Computed values

The etch step (*O)2SiF2 + CHF3(g) → (*O)SiF3 + *OCHF2 (CHF3 breaking the Si-O back bond) on F-covered SiO2(0001) (α-quartz, 9.7 F/nm²) (simulation cell of 1.44 nm²) was studied in r2SCAN+rVV10 (remark: one edge is a state of the slab's back), where its theoretical gap of the thin slab with its surface states (before the step) equals 6.57 eV, its theoretical gap of the thin slab with its surface states (at the transition state) equals 2.95 eV and its theoretical gap of the thin slab with its surface states (with the products adsorbed) equals 6.57 eV.
Within HSE06-D3(BJ)//r2SCAN+rVV10, the etch step (*N)3Si(NH2) + HF(g) → (*N)3SiF + NH3(g) (HF replacing NH2) on β-Si3N4(10-10) (NH2: 4.5 nm⁻², NH: 4.5 nm⁻²) (simulation cell of 1.32 nm²) (remark: the saddle covers only a later part of the step) is found to have a theoretical gap of the thin slab with its surface states (at the transition state) of 4.39 eV.
Within HSE06-D3(BJ)//r2SCAN+rVV10, the etch step (*O)(*Si)(*SiH)SiH + H(g) → (*Si)(*SiH)SiH2 + *O• (H• breaking the Si-O back bond, from the Si side; O inserted in one of its back bonds) on H-terminated Si(100)-(2×1) (one H per dimer atom) (simulation cell of 1.18 nm²) (remark: its k-points omit Γ, so the gap may be too wide) is found to have a theoretical gap of the thin slab with its surface states (before the step) of 2.29 eV, a highest occupied level of the slab (before the step, relative to vacuum) of -5.60 eV and a lowest unoccupied level of the slab (before the step, relative to vacuum) of -3.31 eV.
The etch step *NH + HCl(g) → Cl (on 1 Al) + *NH-H (HCl splitting its H-Cl bond; once the site has reacted with 1 HCl) on bare AlN(10-10) (0.93 nm² cell) was studied in HSE06-D3(BJ)//r2SCAN+rVV10, where its theoretical gap of the thin slab with its surface states (before the step) equals 3.78 eV, its highest occupied level of the slab (before the step, relative to vacuum) equals -6.76 eV, its lowest unoccupied level of the slab (before the step, relative to vacuum) equals -2.98 eV, its theoretical gap of the thin slab with its surface states (at the transition state) equals 3.66 eV and its theoretical gap of the thin slab with its surface states (with the products adsorbed) equals 3.98 eV.
The etch step *AlF2 + HF(g) → *AlF2-F + H (on 1 O) (HF splitting its H-F bond) on amorphous Al2O3 with 7.2 F per nm² (at a site with one Al that starts bonded to F at 1.65, F at 1.72, O at 1.79 and O at 1.82 Å, 1.11 nm² cell) was studied in HSE06-D3(BJ)//r2SCAN+rVV10 (remark: one patch of a glass that a learned potential made; one site of one small amorphous model; the surface is metastable, as it has a lower form), where its theoretical gap of the thin slab with its surface states (before the step) equals 5.53 eV, its highest occupied level of the slab (before the step, relative to vacuum) equals -9.28 eV, its lowest unoccupied level of the slab (before the step, relative to vacuum) equals -3.74 eV and its theoretical gap of the thin slab with its surface states (at the transition state) equals 5.52 eV.
The etch step (*Ge)GeF3 + HF(g) → *GeH + GeF4(g) (HF breaking the last Ge-Ge back bond; once the site has reacted with 2 HF) on Ge(111), with one H on each top Ge atom (1.25 nm² cell) was studied in HSE06-D3(BJ)//r2SCAN+rVV10 (remark: its k-points omit Γ, so the gap may be too wide; may include the relief of strain in an etched pit; other bonds change too; the product probably lies well above its usual form), where its theoretical gap of the thin slab with its surface states (after the step, with any gaseous product gone) equals 1.79 eV, its highest occupied level of the slab (after the step, with any gaseous product gone, relative to vacuum) equals -4.84 eV and its lowest unoccupied level of the slab (after the step, with any gaseous product gone, relative to vacuum) equals -3.05 eV.
Within HSE06-D3(BJ)//r2SCAN+rVV10, the etch step (*Ge)(*GeH)(*Si)Si(OH) + HF(g) + HF(g) → (*Ge)(*GeH)SiF(OH) + *SiH + HF(g) (HF breaking the Si-Si back bond, with a second HF as the proton's relay) on dimerized Si0.5Ge0.5(100) with OH at the Si end and H at the Ge end of each dimer, on alternating sides of the row (attack on the 2.36 Å bond of Si, initial distances to O, Si, Ge and Ge of 1.66, 2.36, 2.40 and 2.47 Å respectively, 1.22 nm² slab cell) (remark: its k-points omit Γ, so the gap may be too wide; one random arrangement of the alloy) is found to have a theoretical gap of the thin slab with its surface states (before the step) of 1.89 eV, a highest occupied level of the slab (before the step, relative to vacuum) of -4.99 eV, a lowest unoccupied level of the slab (before the step, relative to vacuum) of -3.10 eV, a theoretical gap of the thin slab with its surface states (after the step, with any gaseous product gone) of 2.07 eV, a highest occupied level of the slab (after the step, with any gaseous product gone, relative to vacuum) of -5.24 eV and a lowest unoccupied level of the slab (after the step, with any gaseous product gone, relative to vacuum) of -3.17 eV.
Within HSE06-D3(BJ)//r2SCAN+rVV10, a neutral C atom on Si's site in clean Si(001)-2×1, strained by −1.5% in its plane (in-plane supercell area of 2.29 nm²) (remark: its k-points omit Γ, so the gap may be too wide) is found to have a theoretical gap of the thin slab with its surface states (with C in the third atomic layer (between the dimer rows)) of 0.97 eV, a highest occupied level of the slab (with C in the third atomic layer (between the dimer rows), relative to vacuum) of -5.45 eV, a lowest unoccupied level of the slab (with C in the third atomic layer (between the dimer rows), relative to vacuum) of -4.48 eV, a theoretical gap of the thin slab with its surface states (with C in the third atomic layer (under a dimer row)) of 1.02 eV, a highest occupied level of the slab (with C in the third atomic layer (under a dimer row), relative to vacuum) of -5.49 eV and a lowest unoccupied level of the slab (with C in the third atomic layer (under a dimer row), relative to vacuum) of -4.47 eV.
Within HSE06-D3(BJ)//r2SCAN+rVV10, a neutral Ga atom on Al's site in clean AlN(11-20) (1.07 nm² cell) (remark: its k-points omit Γ, so the gap may be too wide) is found to have a theoretical gap of the thin slab with its surface states (with Ga in the third atomic layer) of 4.79 eV, a highest occupied level of the slab (with Ga in the third atomic layer, relative to vacuum) of -6.62 eV, a lowest unoccupied level of the slab (with Ga in the third atomic layer, relative to vacuum) of -1.83 eV, a theoretical gap of the thin slab with its surface states (with Ga in the fourth atomic layer) of 4.75 eV, a highest occupied level of the slab (with Ga in the fourth atomic layer, relative to vacuum) of -6.59 eV and a lowest unoccupied level of the slab (with Ga in the fourth atomic layer, relative to vacuum) of -1.83 eV.